DFT results

ordered Ge0.75Sn0.25 (space group R3m); optB86b-vdW (remark: doubtful: it includes the strain energy of another functional's geometry); formation energy 0.05 eV atom⁻¹
Ca-Au-Pd compound Ca2AuPd (space group P4/mmm); HSE06; wavenumber of the lowest-lying optical phonon at the Brillouin zone centre (negative if imaginary) 30.60 1/cm
magnesium lead tin sulfide MgPb2SnS4 (space group P2/m); r2SCAN; shortest Mg–neighbor distance in the first coordination shell 2.721 angstrom; maximum distance from Mg to its first-shell neighbors 2.741 angstrom
La2Cu3Ge (space group Pmm2), on the lattice of La2Zn3Ge; AM05; D(E) averaged from about 0.2 eV below to about 0.2 eV above E_F 0.680 states/eV per atom
yttrium indium sulfide YInS2 (space group R-3m); SCAN (remark: doubtful: it includes the strain energy of another functional's geometry); formation energy -1.67 eV atom⁻¹
Ta-V-Ga compound TaVGa (space group Imma), (100) plane strained biaxially by +0.5%; PBEsol; theoretical E_gap 0.00 eV
barium scandium bismuth oxide Ba2ScBiO6 (space group R-3), +2% equibiaxial strain in (0001), other strain components zero; SevenNet-0 (machine-learned potential); wavenumber of the lowest-lying optical phonon at the Brillouin zone centre (negative if imaginary) 38.61 1/cm
sulfuric anhydride (SO3) (space group P21/c), (001) plane strained biaxially by +0.75%; SevenNet-l3i5+D3(BJ) (machine-learned potential); energy difference ΔE with respect to the unstrained lattice 0.184 meV atom⁻¹; average in-plane stress (tensile positive) 0.282 GPa
LaYGe2 (space group Amm2); PBEsol; wavenumber of the lowest-lying optical phonon at the Brillouin zone centre (negative if imaginary) 105.4 1/cm; electron-phonon coupling constant λ 0.368; mean free path l_e of conduction electrons at 300 K 4.548 nm
NaBaAgSnTe4 (space group I-4); r2SCAN; formation energy -0.86 eV atom⁻¹
ScInN2 (space group Pmma); r2SCAN (remark: doubtful: it includes the strain energy of another functional's geometry); formation energy -1.02 eV atom⁻¹
CoSn2 (space group I4/mcm), +1.5% uniaxial strain along [110]; SG4; D(E) averaged from about 0.2 eV below to about 0.2 eV above E_F 0.481 states/eV per atom; energy difference ΔE with respect to the unstrained lattice 2.304 meV atom⁻¹; σ_uniaxial (tensile > 0) 2.861 GPa
Pd-Au-Zn compound PdAu2Zn2 (space group R-3m), at 6 gigapascals; SevenNet-0 (machine-learned potential); wavenumber of the lowest-lying optical phonon at the Brillouin zone centre (negative if imaginary) 72.74 1/cm
HfZrS3Te (space group P3m1), (0001) plane strained biaxially by -0.75%; HSE06+D3(BJ); volume 22.7 Å^3/atom
ordered GaP0.5Sb0.5 (space group Cm); r2SCAN+rVV10; formation energy -0.29 eV atom⁻¹
GaAl2B2As5 (space group R3m); PET-OMat-S (machine-learned potential); bulk modulus K 79 GPa
calcium silver copper silicide CaAgCuSi2 (space group I-4m2), at 4.5 gigapascals; HISS (remark: without LO-TO splitting); maximum zone-center phonon frequency (no LO-TO splitting) 485 1/cm
lithium magnesium phosphide LiMgP (space group R-3m); PET-OMAD-S+D3(BJ) (machine-learned potential); formation energy -0.77 eV atom⁻¹
WSnO4 (space group Pnna); DD-RSH-CAM; theoretical E_gap 2.72 eV [lab value: band gap 1.7 eV (α, approximate)]
In4Bi3P (space group P-43m); r2SCAN; speed of sound (shear waves, polycrystal) 1.663 km s⁻¹; Debye temperature Θ_D from the average sound velocity 169.2 K
Al3AsSb2 (space group I-4m2), +3% axial strain in the [001] direction; r2SCAN; energy difference ΔE with respect to the unstrained lattice 5.087 meV atom⁻¹; σ_uniaxial (tensile > 0) 2.057 GPa
Ti2Pb (space group Cmcm); PET-MAD-S 1.6 (machine-learned potential) (remark: doubtful: it relaxed to a cell whose proportions differ from the given one's by over 8%); formation energy -0.13 eV atom⁻¹
KNaLiAlH6 (space group F-43m); r2SCAN; harmonic average of the effective mass of holes over crystal directions 0.646 m0; highest phonon frequency at q = 0 for the cell used in the calculation 1593 1/cm
trigonal LN, [0001], [1-100] shear strain component = +3.6%; rSCAN; theoretical E_gap 3.91 eV [lab value: unstrained LiNbO3 (R3c): optical gap 3.72 eV (single crystal, nominally pure, congruent composition (Li-deficient), optical transmission edge)]